| formula | case | theory | remark | ⁶⁷Zn NMR quadrupolar coupling parameter C_Q [MHz] |
|---|---|---|---|---|
| glassy InGaZnO4 | Zn atom (bonded to 4 O at 1.89 to 2.01 Å) (the higher in coupling of 2 such), defect-free quenched configuration #6 | r²SCAN with semicore states | such values missed their lab check; a learned potential made the glass | 29.9 |